Computed values

We ran ωB97M-V without VV10//ωB97X-D3(BJ) on gaseous [LiH]2 (name: lithium hydride dimer) (remark: not checked against measurements) and found that its static electronic polarizability (αxx + αyy + αzz)/3 is 5.33 Å3. We ran ωB97M-V without VV10//ωB97X-D3(BJ) on gaseous Zn(iBu) (name: isobutylzinc) (remark: not checked against measurements) and found that its static electronic polarizability (αxx + αyy + αzz)/3 is 13.8 Å3. When gaseous As(OMe)2 (name: dimethoxoarsenic) is calculated with ωB97M-V without VV10//ωB97X-D3(BJ) (remark: not checked against measurements), the static electronic polarizability (αxx + αyy + αzz)/3 is 9.71 Å3. When gaseous Mo(EtCp)H2 (name: (ethylcyclopentadienyl)dihydridomolybdenum) is calculated with ωB97M-V without VV10//ωB97X-D3(BJ) (remark: not checked against measurements), the static electronic polarizability (αxx + αyy + αzz)/3 is 18.1 Å3.